Simulation summary

When the BH2OH* fragmentation step giving BH2* + OH* on an Mo(111) slab is calculated with harmonic transition-state theory on r2SCAN+rVV10//rev-vdW-DF2 (remark: the same calculation in rev-vdW-DF2 missed its lab check on barriers), the decadic logarithm of the forward rate coefficient in s⁻¹ at 200 °C is 9.7, the decadic logarithm of the forward rate coefficient in s⁻¹ at 300 °C is 10.3, the decadic logarithm of the forward rate coefficient in s⁻¹ at 400 °C is 10.8, the log10 kb (s⁻¹ per site, unit coverages) at 300 °C is 4.8 and the log10 of the reactive sticking coefficient at 300 °C is 0.0.

When decomposition of surface-bound COOH to CO* and OH* on Ru/Si-terminated CsCl-type RuSi (110) is calculated with harmonic transition-state theory on RPBE//rev-vdW-DF2, the decadic logarithm of the forward rate coefficient in s⁻¹ at 200 °C is 10.5, the decadic logarithm of the forward rate coefficient in s⁻¹ at 300 °C is 11.1, the decadic logarithm of the forward rate coefficient in s⁻¹ at 400 °C is 11.5 and the log10 kb (s⁻¹ per site, unit coverages) at 300 °C is -0.6.

When the reaction CH3C(O)CHC(CH2)O* → CH3CCHC(CH2)O* + O* on Si-terminated NiSi2(111) is calculated with harmonic transition-state theory on rev-vdW-DF2 (remark: this method missed its lab check on barriers), the decadic logarithm of the forward rate coefficient in s⁻¹ at 200 °C is 2.6, the decadic logarithm of the forward rate coefficient in s⁻¹ at 300 °C is 4.2, the decadic logarithm of the forward rate coefficient in s⁻¹ at 400 °C is 5.3 and the log10 kb (s⁻¹ per site, unit coverages) at 300 °C is 3.7.

We ran harmonic transition-state theory on rev-vdW-DF2 on CH3OH* + O* -> CH3O* + OH* on Ru (10-11) (remark: this method missed its lab check on barriers) and found that its log₁₀(k1/s⁻¹), forward step, per site with θ = 1 for each adsorbed reactant, T = 200 °C is 10.4, its log₁₀(k1/s⁻¹), forward step, per site with θ = 1 for each adsorbed reactant, T = 300 °C is 10.6, its log₁₀(k1/s⁻¹), forward step, per site with θ = 1 for each adsorbed reactant, T = 400 °C is 10.8 and its log10 kb (s⁻¹ per site, unit coverages) at 300 °C is 7.8.

We ran harmonic transition-state theory on r2SCAN+rVV10//rev-vdW-DF2 on the loss of one H atom from adsorbed CHCHCHCHCC to the Cu(111) surface, leaving CCHCHCHCC* and H* (remark: the same calculation in rev-vdW-DF2 missed its lab check on barriers) and found that its decadic logarithm of the forward rate coefficient in s⁻¹ at 200 °C is 5.4, its decadic logarithm of the forward rate coefficient in s⁻¹ at 300 °C is 6.7, its decadic logarithm of the forward rate coefficient in s⁻¹ at 400 °C is 7.7 and its log10 kb (s⁻¹ per site, unit coverages) at 300 °C is 6.5.

We ran harmonic transition-state theory on optB88-vdW//rev-vdW-DF2 on the reaction Co(Me-amd)* + H* → Co* + HMe-amd* on Al/Co-terminated CoAl(110) (HMe-amd: N,N'-dimethylacetamidine, Me-amd: N,N'-dimethylacetamidinate) (remark: the same calculation in rev-vdW-DF2 missed its lab check on barriers; the program warned about an electronic state) and found that its log₁₀(k1/s⁻¹), forward step, per site with θ = 1 for each adsorbed reactant, T = 200 °C is -1.3, its log₁₀(k1/s⁻¹), forward step, per site with θ = 1 for each adsorbed reactant, T = 300 °C is 1.3, its log₁₀(k1/s⁻¹), forward step, per site with θ = 1 for each adsorbed reactant, T = 400 °C is 3.1 and its log10 kb (s⁻¹ per site, unit coverages) at 300 °C is 7.0.

We ran harmonic transition-state theory on rev-vdW-DF2 on C5H5* → cyclo[CCHCHCHCH]* + H* on Al/Ni-terminated NiAl(110) (remark: this method missed its lab check on barriers; the barrier may be too low, as DFT didn't follow the whole path) and found that its decadic logarithm of the forward rate coefficient in s⁻¹ at 200 °C is 4.3, its decadic logarithm of the forward rate coefficient in s⁻¹ at 300 °C is 6.1, its decadic logarithm of the forward rate coefficient in s⁻¹ at 400 °C is 7.4 and its log10 kb (s⁻¹ per site, unit coverages) at 300 °C is 7.6.

We ran harmonic transition-state theory on optB88-vdW//rev-vdW-DF2 on dissociation of adsorbed AlH(CH3)2Cl into Al(CH3)2Cl* and H* on Al-terminated Al3Ta(110) (remark: the same calculation in rev-vdW-DF2 missed its lab check on barriers) and found that its decadic logarithm of the forward rate coefficient in s⁻¹ at 200 °C is 2.5, its decadic logarithm of the forward rate coefficient in s⁻¹ at 300 °C is 4.2, its decadic logarithm of the forward rate coefficient in s⁻¹ at 400 °C is 5.3 and its log10 kb (s⁻¹ per site, unit coverages) at 300 °C is 6.6.

When the reaction SiCl2OH* → SiCl2* + OH* on Mo/Si-terminated tetragonal MoSi2(110) is calculated with harmonic transition-state theory on r2SCAN+rVV10//rev-vdW-DF2 (remark: the same calculation in rev-vdW-DF2 missed its lab check on barriers), the decadic logarithm of the forward rate coefficient in s⁻¹ at 200 °C is 5.9, the decadic logarithm of the forward rate coefficient in s⁻¹ at 300 °C is 7.0, the decadic logarithm of the forward rate coefficient in s⁻¹ at 400 °C is 7.8 and the log10 kb (s⁻¹ per site, unit coverages) at 300 °C is 11.5.

We ran harmonic transition-state theory on RPBE//rev-vdW-DF2 on the reaction Rh(acac)(CO)2* → Rh(CO)2* + acac* on Rh(111) precovered with 5.7 NH per nm² (1.57 nm² cell, acac: acetylacetonate) (remark: DFT didn't follow the whole path; may be too fast, as any rise to the separated fragments isn't counted) and found that its decadic logarithm of the forward rate coefficient in s⁻¹ at 200 °C is -11.8, its decadic logarithm of the forward rate coefficient in s⁻¹ at 300 °C is -7.5, its decadic logarithm of the forward rate coefficient in s⁻¹ at 400 °C is -4.4 and its log10 of the unblocked reaction probability per gas-surface encounter at 300 °C (no blocking by the layer) is -25.1.

We ran harmonic transition-state theory on RPBE//rev-vdW-DF2 on dissociation of adsorbed SiH3F into SiH3* and F* on Si-terminated t-WSi2(112) (tetragonal) and found that its decadic logarithm of the forward rate coefficient in s⁻¹ at 200 °C is 3.0, its decadic logarithm of the forward rate coefficient in s⁻¹ at 300 °C is 4.3, its decadic logarithm of the forward rate coefficient in s⁻¹ at 400 °C is 5.3, its log10 kb (s⁻¹ per site, unit coverages) at 300 °C is -6.1 and its log10 of the reactive sticking coefficient at 300 °C is -11.5.

We ran harmonic transition-state theory on rev-vdW-DF2 on the TiSi(210) surface reaction SiBr2I* → SiBrI* + Br* (Si-terminated slab, cell edges b < c < a) (remark: this method missed its lab check on barriers; the saddle is mainly another motion than the bond's breaking) and found that its decadic logarithm of the forward rate coefficient in s⁻¹ at 200 °C is 11.8, its decadic logarithm of the forward rate coefficient in s⁻¹ at 300 °C is 11.9, its decadic logarithm of the forward rate coefficient in s⁻¹ at 400 °C is 12.0 and its log10 kb (s⁻¹ per site, unit coverages) at 300 °C is 9.4.

When CH2NH(ads) → CH2(ads) + NH(ads) on Al-terminated theta-CuAl2(001) is calculated with harmonic transition-state theory on optB88-vdW//rev-vdW-DF2 (remark: the same calculation in rev-vdW-DF2 missed its lab check on barriers), the decadic logarithm of the forward rate coefficient in s⁻¹ at 200 °C is 0.3, the decadic logarithm of the forward rate coefficient in s⁻¹ at 300 °C is 2.7, the decadic logarithm of the forward rate coefficient in s⁻¹ at 400 °C is 4.4, the log10 kb (s⁻¹ per site, unit coverages) at 300 °C is -7.3 and the log10 of the reactive sticking coefficient at 300 °C is 0.0.

When the surface reaction CH2N(ads) → HCN(ads) + H(ads) on the Mo/N-terminated (001) plane of β-Mo2N is calculated with harmonic transition-state theory on r2SCAN+rVV10//rev-vdW-DF2 (remark: the same calculation in rev-vdW-DF2 missed its lab check on barriers), the decadic logarithm of the forward rate coefficient in s⁻¹ at 200 °C is 9.9, the decadic logarithm of the forward rate coefficient in s⁻¹ at 300 °C is 10.5, the decadic logarithm of the forward rate coefficient in s⁻¹ at 400 °C is 10.9 and the log10 kb (s⁻¹ per site, unit coverages) at 300 °C is 8.6.

When HCN* decomposition to CN* + H* on the Si termination of C49-TiSi2(021) in the a < c < b cell setting is calculated with harmonic transition-state theory on rev-vdW-DF2 (remark: this method missed its lab check on barriers), the decadic logarithm of the forward rate coefficient in s⁻¹ at 200 °C is 3.6, the decadic logarithm of the forward rate coefficient in s⁻¹ at 300 °C is 5.3, the decadic logarithm of the forward rate coefficient in s⁻¹ at 400 °C is 6.5, the log10 kb (s⁻¹ per site, unit coverages) at 300 °C is 7.8 and the log10 of the reactive sticking coefficient at 300 °C is 0.0.

We ran harmonic transition-state theory on optB88-vdW//rev-vdW-DF2 on the reaction SiH3OC(CH3)(CHC(CH3)(O))* → SiH2OC(CH3)(CHC(CH3)(O))* + H* on Si-terminated CoSi2(111) (remark: the same calculation in rev-vdW-DF2 missed its lab check on barriers; a lower, chelated state may have been missed; the saddle is mainly another motion than the bond's breaking) and found that its decadic logarithm of the forward rate coefficient in s⁻¹ at 200 °C is 8.7, its decadic logarithm of the forward rate coefficient in s⁻¹ at 300 °C is 9.2 and its decadic logarithm of the forward rate coefficient in s⁻¹ at 400 °C is 9.6.

We ran harmonic transition-state theory on RPBE//rev-vdW-DF2 on *CoCl2 + *SiH3 → *CoCl + *SiH3Cl on the mixed Co/Si-terminated CoSi(100) surface and found that its log₁₀(k1/s⁻¹), forward step, per site with θ = 1 for each adsorbed reactant, T = 200 °C is 5.3, its log₁₀(k1/s⁻¹), forward step, per site with θ = 1 for each adsorbed reactant, T = 300 °C is 6.7, its log₁₀(k1/s⁻¹), forward step, per site with θ = 1 for each adsorbed reactant, T = 400 °C is 7.6 and its log10 kb (s⁻¹ per site, unit coverages) at 300 °C is 9.2.

We ran harmonic transition-state theory on r2SCAN+rVV10//rev-vdW-DF2 on cyclo[CH(SiCl)CHCHCHCH]_ads → Cp_ads + SiCl_ads on the Si-terminated (011) facet of RhSi (MnP prototype, cell axes b < a < c) (remark: the same calculation in rev-vdW-DF2 missed its lab check on barriers) and found that its decadic logarithm of the forward rate coefficient in s⁻¹ at 200 °C is 5.2, its decadic logarithm of the forward rate coefficient in s⁻¹ at 300 °C is 6.6, its decadic logarithm of the forward rate coefficient in s⁻¹ at 400 °C is 7.6 and its log10 kb (s⁻¹ per site, unit coverages) at 300 °C is 9.8.

When the reaction Ir(chd)* → Ir* + chd* on Ir(211) (chd: 1,3-cyclohexadiene) is calculated with harmonic transition-state theory on r2SCAN+rVV10//rev-vdW-DF2 (remark: the same calculation in rev-vdW-DF2 missed its lab check on barriers; the barrier may be far too high, as the path may not begin at the reactant's lowest pose; DFT didn't follow the whole path), the decadic logarithm of the forward rate coefficient in s⁻¹ at 200 °C is 3.0, the decadic logarithm of the forward rate coefficient in s⁻¹ at 300 °C is 4.9, the decadic logarithm of the forward rate coefficient in s⁻¹ at 400 °C is 6.2 and the log10 kb (s⁻¹ per site, unit coverages) at 300 °C is 3.8.

We ran harmonic transition-state theory on r2SCAN+rVV10//rev-vdW-DF2 on the reaction TiCp(NH)Cl2* → TiCpCl2* + NH* on N/Ti-terminated TiN(100) (remark: the same calculation in rev-vdW-DF2 missed its lab check on barriers; a lower path, on which other bonds change too, may exist; a much lower path may exist) and found that its decadic logarithm of the forward rate coefficient in s⁻¹ at 200 °C is -10.3, its decadic logarithm of the forward rate coefficient in s⁻¹ at 300 °C is -6.5, its decadic logarithm of the forward rate coefficient in s⁻¹ at 400 °C is -3.9 and its log10 kb (s⁻¹ per site, unit coverages) at 300 °C is -1.2.

We ran harmonic transition-state theory on rev-vdW-DF2 on the reaction CH3C* + O* → CH2C* + OH* on Pt(111) (remark: this method missed its lab check on barriers) and found that its log₁₀(k1/s⁻¹), forward step, per site with θ = 1 for each adsorbed reactant, T = 200 °C is -1.5, its log₁₀(k1/s⁻¹), forward step, per site with θ = 1 for each adsorbed reactant, T = 300 °C is 1.0, its log₁₀(k1/s⁻¹), forward step, per site with θ = 1 for each adsorbed reactant, T = 400 °C is 2.8 and its log10 kb (s⁻¹ per site, unit coverages) at 300 °C is 4.5.

We ran harmonic transition-state theory on r2SCAN+rVV10//rev-vdW-DF2 on adsorbed NH + adsorbed O → adsorbed OH + adsorbed N over Co(0001) (remark: the same calculation in rev-vdW-DF2 missed its lab check on barriers) and found that its log₁₀(k1/s⁻¹), forward step, per site with θ = 1 for each adsorbed reactant, T = 200 °C is -1.5, its log₁₀(k1/s⁻¹), forward step, per site with θ = 1 for each adsorbed reactant, T = 300 °C is 1.1, its log₁₀(k1/s⁻¹), forward step, per site with θ = 1 for each adsorbed reactant, T = 400 °C is 2.9 and its log10 kb (s⁻¹ per site, unit coverages) at 300 °C is 5.1.

When the reaction Sc(MeCp)3* + H* → Sc(MeCp)2* + MeCpH* on Al/Sc-terminated Al3Sc(111) (MeCpH: 1-methylcyclopentadiene) is calculated with harmonic transition-state theory on RPBE//rev-vdW-DF2 (remark: the saddle is only one stage's, and another may be higher; DFT didn't follow the whole path), the log₁₀(k1/s⁻¹), forward step, per site with θ = 1 for each adsorbed reactant, T = 200 °C is -2.0, the log₁₀(k1/s⁻¹), forward step, per site with θ = 1 for each adsorbed reactant, T = 300 °C is 0.6, the log₁₀(k1/s⁻¹), forward step, per site with θ = 1 for each adsorbed reactant, T = 400 °C is 2.5 and the log10 kb (s⁻¹ per site, unit coverages) at 300 °C is 7.4.

We ran harmonic transition-state theory on rev-vdW-DF2 on CH2C(CH2)NH2(ads) → CH2C(CH2)NH(ads) + H(ads) on Ni-terminated δ-Ni2Si(100) (axes b < a < c) (remark: this method missed its lab check on barriers) and found that its decadic logarithm of the forward rate coefficient in s⁻¹ at 200 °C is 1.4, its decadic logarithm of the forward rate coefficient in s⁻¹ at 300 °C is 3.5, its decadic logarithm of the forward rate coefficient in s⁻¹ at 400 °C is 5.0 and its log10 kb (s⁻¹ per site, unit coverages) at 300 °C is 6.5.